Relaxed structures from a DFT study of randomly placed Ta atoms on Cu sites in Cu (Fm-3m); 2.9 per 100 lattice sites

They can include metastable forms, forms that only their symmetry keeps from distorting, and reference structures, such as a clean host or a free molecule. Many lattices were held, and may come from another functional. Learned potentials proposed many of the starting structures, and made any amorphous part.

A periodic cell (202 Cu and 6 Ta atoms), relaxed in PBEsol with the lattice free:
208
Lattice="3.5739 -8.9675 8.9609 3.5792 -7.1821 -10.7635 12.5533 5.399 0.0005" pbc="T T T"
Cu 5.314 -7.096 -8.894
Cu 7.189 -5.304 -8.894
Cu 10.801 -5.345 -8.948
Cu 8.984 -3.544 -8.941
Cu 12.551 -3.524 -8.945
Cu 16.16 -3.544 -8.919
Cu 14.364 -1.768 -8.943
Cu 7.176 -7.147 -7.159
Cu 8.997 -5.357 -7.151
Cu 5.379 -5.349 -7.159
Cu 7.185 -3.556 -7.154
Cu 10.762 -3.571 -7.165
Cu 12.539 -1.776 -7.174
Cu 14.33 0.022 -7.158
Cu 5.328 -8.999 -7.115
Cu 9.005 -8.992 -7.128
Cu 3.56 -7.168 -7.134
Cu 10.776 -7.183 -7.125
Cu 12.512 -5.385 -7.116
Cu 16.151 -5.407 -7.093
Cu 14.337 -3.565 -7.126
Cu 8.951 -10.781 -5.38
Cu 7.166 -8.981 -5.41
Cu 5.386 -7.185 -5.392
Cu 8.962 -7.183 -5.381
Cu 3.603 -5.394 -5.424
Cu 7.18 -5.372 -5.384
Cu 10.732 -5.39 -5.352
Cu 14.327 -5.389 -5.365
Cu 5.397 -3.579 -5.403
Cu 8.972 -3.585 -5.385
Cu 12.523 -3.597 -5.37
Cu 7.208 -1.79 -5.415
Cu 10.745 -1.791 -5.397
Cu 14.308 -1.815 -5.393
Cu 12.489 0.014 -5.433
Cu 5.383 -10.792 -5.342
Cu 10.765 -8.983 -5.35
Cu 12.543 -7.189 -5.342
Cu 16.123 -7.193 -5.348
Cu 16.116 -3.591 -5.345
Cu 3.618 -3.61 -3.654
Cu 7.227 0 -3.661
Cu 8.958 -12.542 -3.602
Cu 7.177 -10.769 -3.585
Cu 14.345 -10.761 -3.581
Cu 10.722 -10.741 -3.58
Cu 5.391 -8.997 -3.599
Cu 8.937 -8.97 -3.599
Cu 12.548 -8.977 -3.564
Cu 16.135 -8.959 -3.572
Cu 3.605 -7.219 -3.603
Cu 7.161 -7.195 -3.606
Cu 10.743 -7.188 -3.586
Cu 14.335 -7.177 -3.573
Cu 17.91 -7.153 -3.577
Cu 5.389 -5.404 -3.619
Cu 8.935 -5.411 -3.589
Cu 12.537 -5.385 -3.584
Cu 16.12 -5.372 -3.585
Cu 7.188 -3.6 -3.608
Cu 10.717 -3.627 -3.593
Cu 14.317 -3.582 -3.581
Cu 5.437 -1.801 -3.643
Cu 8.973 -1.804 -3.616
Cu 12.477 -1.842 -3.59
Cu 10.745 -0.003 -3.604
Ta 14.302 -0.003 -3.6
Cu 12.462 1.837 -3.609
Cu 5.439 0.021 -1.883
Cu 7.171 -16.103 -1.785
Cu 8.873 -14.249 -1.787
Cu 10.738 -12.555 -1.789
Cu 7.125 -12.501 -1.788
Cu 14.377 -12.466 -1.759
Cu 8.956 -10.764 -1.786
Cu 5.355 -10.743 -1.795
Cu 12.535 -10.749 -1.786
Cu 16.163 -10.713 -1.787
Cu 7.166 -8.976 -1.802
Cu 10.742 -8.975 -1.797
Cu 14.342 -8.961 -1.789
Cu 17.933 -8.932 -1.775
Cu 5.387 -7.19 -1.81
Cu 8.971 -7.205 -1.8
Cu 12.536 -7.173 -1.798
Cu 16.13 -7.156 -1.791
Cu 3.619 -5.411 -1.802
Cu 7.192 -5.436 -1.805
Cu 10.735 -5.393 -1.801
Cu 14.333 -5.373 -1.806
Cu 5.45 -3.66 -1.822
Cu 1.71 -3.625 -1.789
Cu 8.942 -3.609 -1.807
Cu 12.523 -3.608 -1.79
Cu 16.132 -3.576 -1.8
Ta 3.557 -1.84 -1.78
Cu 7.185 -1.795 -1.832
Cu 10.72 -1.85 -1.81
Cu 14.32 -1.834 -1.777
Cu 8.98 -0.027 -1.814
Cu 12.458 -0.034 -1.779
Cu 10.726 1.817 -1.789
Cu 12.526 3.619 -1.821
Cu 7.126 -14.303 0.031
Cu 8.944 -12.526 0.02
Cu 10.748 -10.752 0.002
Cu 7.159 -10.747 0.006
Cu 14.334 -10.705 0.011
Cu 5.377 -8.96 -0.018
Cu 8.956 -8.97 -0.003
Cu 12.52 -8.95 -0.019
Cu 16.138 -8.945 0.001
Cu 3.582 -7.183 -0.019
Cu 7.177 -7.195 -0.004
Cu 10.745 -7.174 -0.004
Cu 14.327 -7.153 -0.021
Cu 17.911 -7.132 0.004
Cu 5.411 -5.421 0.007
Cu 8.965 -5.405 -0.005
Cu 12.523 -5.371 -0.021
Cu 16.119 -5.349 -0.014
Cu 3.567 -3.722 0.008
Cu 7.2 -3.631 -0.013
Cu 10.719 -3.588 -0.005
Cu 14.329 -3.597 -0.001
Cu 5.478 -1.869 -0.007
Cu 1.664 -1.826 0.012
Cu 8.918 -1.811 -0.007
Cu 12.516 -1.821 -0.017
Cu 7.155 0.004 0.006
Cu 10.702 -0.047 -0.017
Cu 14.311 -0.041 -0.028
Ta 3.604 0.108 0.006
Cu 8.97 1.821 0.012
Cu 12.526 1.764 -0.033
Cu 5.451 1.915 0.04
Cu 10.799 3.654 -0.004
Cu 16.119 -7.139 1.75
Cu 7.155 -12.523 1.798
Cu 5.365 -10.731 1.77
Cu 8.958 -10.742 1.798
Cu 12.56 -10.743 1.776
Cu 7.167 -8.963 1.797
Cu 10.758 -8.96 1.788
Cu 14.312 -8.934 1.755
Cu 5.365 -7.182 1.775
Cu 8.978 -7.189 1.797
Cu 12.537 -7.151 1.771
Cu 3.562 -5.421 1.809
Cu 7.205 -5.416 1.788
Cu 10.749 -5.367 1.78
Cu 14.316 -5.359 1.761
Cu 1.705 -3.676 1.806
Cu 5.423 -3.681 1.804
Cu 8.946 -3.589 1.787
Cu 12.527 -3.566 1.769
Cu 16.136 -3.568 1.771
Ta 3.576 -1.834 1.787
Cu 7.154 -1.834 1.821
Cu 10.716 -1.79 1.781
Cu 14.348 -1.811 1.767
Cu 12.548 -0.092 1.79
Cu 8.913 -0.036 1.816
Ta 10.786 1.789 1.833
Cu 5.469 0.047 1.87
Cu 12.564 -8.949 3.544
Cu 14.339 -7.14 3.53
Cu 17.887 -7.123 3.526
Cu 12.552 -5.338 3.545
Cu 16.086 -5.343 3.531
Cu 7.156 -10.74 3.593
Cu 5.357 -8.96 3.574
Cu 8.961 -8.96 3.576
Cu 3.573 -7.178 3.577
Cu 7.146 -7.16 3.552
Cu 10.771 -7.146 3.572
Cu 5.376 -5.399 3.585
Cu 8.971 -5.355 3.558
Cu 3.568 -3.655 3.625
Cu 7.174 -3.596 3.591
Cu 14.329 -3.553 3.551
Cu 10.75 -3.541 3.552
Cu 8.946 -1.802 3.608
Cu 12.544 -1.797 3.593
Cu 10.745 -0.051 3.646
Cu 14.325 -0.02 3.601
Cu 5.296 -10.778 5.315
Cu 8.944 -7.132 5.292
Cu 12.609 -7.132 5.307
Cu 7.166 -5.348 5.341
Cu 10.774 -5.291 5.307
Cu 14.322 -5.315 5.349
Cu 16.1 -3.553 5.342
Cu 7.148 -8.938 5.354
Cu 5.356 -7.15 5.354
Cu 3.571 -5.401 5.394
Cu 8.954 -3.565 5.374
Cu 12.557 -3.538 5.366
Cu 10.747 -1.807 5.42
Cu 14.339 -1.768 5.376
Cu 5.288 -8.907 7.109
Cu 7.184 -7.098 7.095
Ta 10.778 -7.094 7.111
Cu 3.564 -7.126 7.179
Cu 8.931 -5.295 7.158
Cu 12.613 -5.285 7.16
Cu 14.382 -3.511 7.166

A periodic cell (202 Cu and 6 Ta atoms), relaxed in PBEsol with the lattice free:
208
Lattice="3.5785 -7.1784 -10.7538 -10.7514 3.5762 -7.1657 7.173 10.7608 -3.5747" pbc="T T T"
Cu 0.007 7.145 -21.473
Cu -3.565 1.77 -19.684
Cu -1.827 3.591 -19.668
Cu -0.018 5.367 -19.67
Cu -5.407 -1.796 -17.89
Cu -3.599 -0.027 -17.88
Cu -1.849 1.767 -17.863
Cu -3.603 3.571 -17.904
Cu -0.039 3.584 -17.875
Cu -1.818 5.375 -17.903
Cu 1.761 5.369 -17.859
Cu -0.025 7.161 -17.898
Cu -5.412 -3.607 -16.093
Cu -7.188 -1.811 -16.125
Cu -3.615 -1.809 -16.082
Cu -5.399 -0.017 -16.113
Cu -1.848 -0.016 -16.07
Cu -3.623 1.778 -16.105
Cu -0.013 1.783 -16.12
Cu 3.611 1.776 -16.121
Cu -1.821 3.566 -16.128
Cu 1.8 3.571 -16.13
Cu 5.398 3.571 -16.123
Cu -3.612 5.373 -16.143
Cu -0.037 5.363 -16.121
Cu 3.611 5.371 -16.136
Cu -1.841 7.162 -16.141
Cu 1.78 7.156 -16.118
Cu -0.044 8.955 -16.14
Cu -7.212 -0.016 -14.367
Cu 0.036 0.02 -14.354
Cu -5.414 1.792 -14.358
Cu -1.799 1.794 -14.354
Cu 1.817 1.794 -14.354
Cu -3.623 3.586 -14.374
Cu 0.003 3.565 -14.364
Cu 3.613 3.567 -14.356
Cu -1.828 5.334 -14.364
Cu 1.81 5.338 -14.39
Cu -0.06 7.143 -14.384
Cu 3.653 7.179 -14.4
Cu 1.767 8.962 -14.415
Cu -3.601 -3.618 -14.334
Cu 0.029 -3.587 -14.311
Cu -5.411 -1.812 -14.331
Cu -1.783 -1.779 -14.309
Cu 1.814 -1.773 -14.317
Cu -3.614 0.003 -14.308
Cu 3.603 -0.004 -14.332
Cu 5.394 1.779 -14.333
Cu 7.167 3.59 -14.328
Cu 5.391 5.373 -14.347
Cu -3.607 7.147 -14.347
Cu -1.824 8.954 -14.327
Cu -1.751 -3.597 -12.585
Cu -3.572 -1.828 -12.609
Cu 0.032 -1.782 -12.557
Cu -5.427 0.001 -12.598
Cu -1.738 0.029 -12.589
Cu 1.8 0.021 -12.553
Cu -7.177 1.764 -12.562
Cu -3.611 1.834 -12.591
Cu 0.029 1.818 -12.569
Cu 3.597 1.791 -12.555
Cu -5.423 3.573 -12.558
Cu -1.809 3.563 -12.587
Cu 1.821 3.591 -12.571
Cu 5.401 3.563 -12.558
Cu -3.629 5.336 -12.578
Cu -0.014 5.318 -12.583
Cu 3.647 5.338 -12.566
Cu -1.816 7.097 -12.583
Cu -5.421 7.151 -12.578
Ta 1.826 7.16 -12.583
Cu 5.391 7.154 -12.553
Cu -3.665 8.947 -12.606
Cu -0.018 8.979 -12.594
Cu -1.83 10.794 -12.576
Cu 0 -5.4 -12.532
Cu 1.805 -3.583 -12.528
Cu 3.593 -1.766 -12.515
Cu 5.388 -0.004 -12.536
Cu 7.168 1.792 -12.536
Cu 8.953 3.586 -12.529
Cu 7.17 5.374 -12.549
Cu 1.806 -5.4 -10.757
Cu 0.021 -3.619 -10.778
Cu 3.573 -3.581 -10.752
Cu -1.725 -1.821 -10.784
Cu 1.786 -1.784 -10.763
Cu -7.187 -0.003 -10.778
Ta -3.563 0.011 -10.784
Cu 0.008 0.021 -10.77
Cu 3.578 0.011 -10.759
Cu -8.984 1.784 -10.778
Cu 1.798 1.804 -10.766
Cu 5.385 1.786 -10.77
Cu -1.737 1.855 -10.771
Cu -3.608 3.578 -10.778
Cu 0.034 3.605 -10.767
Cu 3.614 3.569 -10.769
Cu 7.15 3.594 -10.762
Cu -5.443 5.347 -10.777
Cu -1.811 5.347 -10.802
Cu 1.84 5.336 -10.75
Cu 8.942 5.375 -10.754
Cu -3.69 7.083 -10.79
Cu 0.028 7.136 -10.763
Cu 7.181 7.16 -10.756
Ta -1.856 8.94 -10.759
Cu 5.372 -1.798 -10.745
Cu -5.431 1.813 -10.75
Cu -7.216 3.575 -10.748
Cu 5.388 5.377 -10.749
Cu 3.626 7.17 -10.714
Cu -5.363 8.955 -10.739
Cu 1.788 9.004 -10.715
Cu -3.659 10.8 -10.715
Cu -0.007 10.765 -10.71
Cu -1.803 12.516 -10.702
Cu 1.778 -3.599 -8.986
Cu 0.015 -1.82 -8.992
Cu 3.566 -1.797 -8.982
Cu -5.404 -0.041 -8.97
Cu -1.719 0.021 -8.95
Cu 1.788 0.002 -8.986
Cu 5.356 -0.006 -8.98
Cu -7.227 1.775 -8.967
Cu 0.02 1.823 -8.953
Cu 3.612 1.782 -8.994
Cu -3.56 1.854 -8.981
Cu -5.442 3.598 -8.985
Cu -1.774 3.643 -8.966
Cu 1.84 3.553 -8.965
Cu 5.374 3.583 -8.97
Cu 0.078 5.34 -8.968
Cu 3.59 5.372 -8.971
Cu 7.16 5.383 -8.956
Cu 1.797 7.16 -8.964
Cu 8.947 7.173 -8.963
Cu -3.515 -1.8 -8.947
Cu -8.97 3.564 -8.928
Cu -3.667 5.297 -8.945
Cu -7.172 5.374 -8.908
Cu -5.381 7.132 -8.921
Ta -1.837 7.103 -8.875
Cu 5.402 7.179 -8.947
Cu 3.586 8.941 -8.95
Cu -3.69 8.979 -8.871
Cu 0.057 8.982 -8.884
Cu -1.821 10.752 -8.88
Cu 1.848 10.75 -8.887
Cu -0.035 12.536 -8.889
Cu -1.748 -1.822 -7.175
Cu 1.786 -1.807 -7.193
Cu -3.534 -0.033 -7.188
Cu 0.03 -0.029 -7.194
Cu 3.573 -0.011 -7.195
Cu -1.812 1.813 -7.194
Cu 1.841 1.786 -7.206
Cu 5.345 1.783 -7.186
Cu 0.033 3.614 -7.181
Cu 3.59 3.585 -7.185
Cu 1.836 5.377 -7.16
Cu 5.348 5.383 -7.208
Cu 3.597 7.17 -7.169
Cu 7.158 7.184 -7.172
Cu 5.382 8.96 -7.156
Ta -5.35 1.817 -7.134
Cu -7.232 3.591 -7.122
Cu -3.546 3.638 -7.125
Cu -5.408 5.337 -7.108
Cu -1.748 5.332 -7.066
Cu -3.671 7.139 -7.069
Cu 0.089 7.152 -7.102
Cu 1.844 8.944 -7.116
Cu -1.798 8.987 -7.121
Cu 3.62 10.743 -7.13
Cu 0.025 10.758 -7.129
Cu 0.001 -1.787 -5.389
Cu -1.807 -0.043 -5.376
Cu 1.829 -0.035 -5.386
Ta 0.025 1.797 -5.362
Cu 3.553 1.789 -5.384
Cu 1.856 3.628 -5.358
Cu 3.626 5.401 -5.365
Cu -1.761 7.172 -5.388
Cu 5.377 7.189 -5.373
Cu -3.501 1.793 -5.321
Cu -5.368 3.613 -5.293
Cu -1.79 3.611 -5.31
Cu -3.59 5.397 -5.316
Cu 0.049 5.363 -5.332
Cu 1.85 7.152 -5.325
Cu 3.611 8.959 -5.348
Cu 7.162 8.963 -5.341
Cu 5.392 10.749 -5.341
Cu -5.344 1.785 -3.58
Cu 3.607 3.595 -3.558
Cu 3.618 7.173 -3.551
Cu 5.358 8.998 -3.553
Cu 0.01 -0.04 -3.543
Cu -1.779 1.781 -3.503
Cu 1.831 1.808 -3.525
Cu 0.033 3.626 -3.512
Cu 1.832 5.385 -3.544
Cu 0.024 1.788 -1.772
Cu 1.812 3.597 -1.754

A periodic cell (202 Cu and 6 Ta atoms), relaxed in PBEsol with the lattice free:
208
Lattice="-0.0009 7.1426 10.7225 0.0027 -10.72 7.1524 14.4405 -0.0031 0.0008" pbc="T T T"
Cu 0.004 -1.795 1.722
Cu 12.603 0.039 1.749
Cu 1.775 0.085 1.741
Ta 3.659 -1.772 1.756
Cu 7.2 -1.776 1.795
Cu 10.778 -1.794 1.757
Cu 9.009 0.002 1.786
Cu 5.492 0.066 1.787
Cu 1.835 -5.37 3.589
Cu 12.566 -5.328 3.61
Cu 14.43 -3.678 3.595
Cu 3.671 -3.65 3.616
Cu 7.246 -3.568 3.584
Cu 10.767 -3.595 3.581
Ta 1.77 -1.788 3.617
Cu 5.46 -1.787 3.623
Cu 9.032 -1.787 3.582
Ta 12.651 -1.801 3.58
Cu 7.253 -0.007 3.591
Cu 10.78 0.022 3.582
Cu 3.66 0.078 3.628
Cu 14.416 0.099 3.594
Cu 1.817 1.802 3.591
Cu 5.482 1.791 3.593
Cu 9.008 1.807 3.599
Cu 12.567 1.775 3.59
Cu 9.001 -7.157 5.379
Cu 1.823 -7.071 5.424
Cu 5.459 -7.136 5.37
Cu 12.6 -7.134 5.351
Cu 3.656 -5.382 5.408
Cu 7.248 -5.367 5.365
Cu 10.78 -5.367 5.378
Cu 14.425 -5.366 5.419
Cu 1.823 -3.655 5.437
Cu 5.454 -3.591 5.384
Cu 9.01 -3.578 5.38
Cu 12.601 -3.604 5.432
Cu 3.667 -1.797 5.393
Cu 7.248 -1.788 5.388
Cu 10.787 -1.789 5.41
Cu 5.448 0.016 5.376
Cu 9.021 0.004 5.38
Cu 12.605 0.035 5.426
Cu 1.811 0.08 5.425
Cu 3.634 1.809 5.408
Cu 7.236 1.792 5.376
Cu 10.811 1.798 5.383
Cu 14.417 1.8 5.407
Cu 1.804 3.53 5.412
Cu 5.432 3.562 5.378
Cu 12.611 3.567 5.377
Cu 14.406 -1.79 5.48
Cu 1.807 -8.934 7.082
Cu 9.023 -8.934 7.149
Cu 12.581 -8.915 7.142
Cu 10.804 -7.151 7.149
Cu 5.467 -5.37 7.149
Cu 12.585 -5.402 7.15
Cu 1.841 -1.778 7.129
Cu 3.645 -0.006 7.135
Cu 7.221 -0.002 7.145
Cu 7.239 3.572 7.145
Cu 5.478 -8.922 7.155
Cu 3.654 -7.163 7.171
Cu 14.412 -7.154 7.151
Cu 7.231 -7.149 7.165
Cu 1.82 -5.374 7.234
Cu 9.015 -5.369 7.165
Cu 3.65 -3.584 7.157
Cu 7.229 -3.582 7.164
Cu 10.8 -3.591 7.17
Cu 14.429 -3.596 7.176
Cu 5.455 -1.792 7.165
Cu 9.008 -1.795 7.178
Cu 12.594 -1.788 7.182
Cu 10.805 0.006 7.171
Cu 14.434 0.017 7.184
Cu 1.809 1.804 7.21
Cu 5.439 1.788 7.157
Cu 9.02 1.787 7.151
Cu 12.614 1.809 7.185
Cu 3.628 3.58 7.18
Cu 10.812 3.575 7.151
Cu 14.421 3.581 7.171
Cu 3.647 -8.957 8.923
Cu 10.794 -8.927 8.945
Cu 14.399 -8.917 8.906
Cu 1.81 -7.243 8.899
Cu 5.446 -7.168 8.945
Cu 12.596 -7.168 8.941
Cu 9.037 -7.133 8.95
Cu 3.676 -5.381 8.904
Cu 10.825 -5.366 8.949
Cu 14.389 -5.389 8.901
Cu 5.438 -3.579 8.94
Cu 9.014 -3.592 8.947
Cu 12.616 -3.602 8.909
Cu 1.821 -3.53 8.912
Cu 0.005 -1.794 8.906
Cu 3.642 -1.788 8.932
Cu 7.231 -1.799 8.947
Cu 10.799 -1.808 8.931
Cu 1.838 -0.031 8.908
Cu 5.435 -0.007 8.93
Cu 8.994 -0.006 8.914
Cu 12.616 -0.009 8.928
Cu 3.63 1.755 8.904
Cu 7.229 1.781 8.925
Cu 10.805 1.794 8.925
Cu 14.437 1.792 8.924
Cu 1.806 3.601 8.928
Cu 5.444 3.562 8.919
Cu 9.017 3.576 8.922
Cu 12.609 3.604 8.929
Cu 3.635 5.359 8.947
Cu 7.251 5.362 8.9
Cu 10.799 5.361 8.943
Cu 14.403 5.352 8.932
Cu 7.276 -8.906 8.955
Cu 7.225 -5.37 8.955
Cu 3.669 -7.21 10.728
Cu 14.387 -7.214 10.729
Cu 7.229 -7.128 10.739
Cu 10.817 -7.143 10.734
Ta 1.81 -5.412 10.686
Cu 5.412 -5.367 10.734
Cu 9.022 -5.359 10.734
Cu 12.639 -5.374 10.724
Cu 3.651 -3.554 10.716
Cu 7.213 -3.587 10.731
Cu 10.824 -3.597 10.716
Cu 14.415 -3.57 10.699
Cu 1.823 -1.798 10.725
Cu 5.453 -1.777 10.717
Cu 9.014 -1.811 10.721
Cu 12.598 -1.819 10.653
Cu 0.024 -0.013 10.652
Cu 3.627 -0.001 10.703
Cu 7.242 -0.007 10.714
Cu 10.768 -0.009 10.667
Cu 1.815 1.777 10.655
Cu 5.445 1.766 10.7
Cu 9.009 1.789 10.7
Cu 12.613 1.796 10.652
Cu 3.638 3.515 10.654
Cu 7.234 3.561 10.701
Cu 10.796 3.573 10.702
Cu 14.428 3.558 10.682
Cu 1.787 5.344 10.699
Cu 12.604 5.346 10.73
Cu 5.492 5.361 10.659
Cu 8.99 5.356 10.711
Cu 9.028 -7.135 12.518
Cu 3.649 -5.387 12.547
Cu 7.209 -5.367 12.516
Cu 10.835 -5.353 12.506
Cu 14.407 -5.38 12.539
Cu 1.834 -3.586 12.514
Cu 5.422 -3.575 12.514
Cu 9.003 -3.601 12.508
Cu 12.63 -3.567 12.502
Cu 0.004 -1.808 12.469
Cu 3.647 -1.762 12.483
Cu 7.222 -1.795 12.506
Cu 10.794 -1.846 12.502
Cu 5.445 0.008 12.493
Cu 9.041 -0.031 12.5
Ta 12.604 -0.002 12.489
Cu 1.803 0.055 12.462
Cu 0.01 1.798 12.475
Cu 3.64 1.789 12.483
Cu 7.26 1.751 12.496
Cu 10.757 1.81 12.491
Cu 1.817 3.502 12.463
Cu 5.487 3.512 12.497
Cu 12.604 3.514 12.464
Cu 8.979 3.588 12.499
Cu 1.81 -5.356 14.295
Cu 5.454 -5.373 14.315
Cu 9.035 -5.354 14.284
Cu 12.587 -5.361 14.307
Cu 3.652 -3.597 14.318
Cu 7.221 -3.571 14.288
Cu 10.824 -3.582 14.301
Cu 14.41 -3.613 14.315
Cu 5.419 -1.781 14.285
Cu 9.017 -1.809 14.292
Cu 12.634 -1.827 14.331
Ta 1.811 -1.743 14.334
Cu 7.233 -0.026 14.291
Cu 10.774 -0.015 14.328
Cu 3.668 0.059 14.284
Cu 14.421 0.062 14.334
Cu 5.483 1.776 14.299
Cu 8.993 1.766 14.295
Cu 1.805 -3.617 16.1
Cu 5.452 -3.567 16.072
Cu 9.021 -3.574 16.076
Cu 12.609 -3.599 16.112
Cu 7.231 -1.787 16.071
Cu 10.812 -1.798 16.087
Cu 14.389 -1.784 16.131
Cu 3.68 -1.739 16.095
Cu 3.639 -3.518 17.812
Cu 7.245 -3.566 17.863
Cu 10.805 -3.578 17.867
Cu 14.414 -3.569 17.858
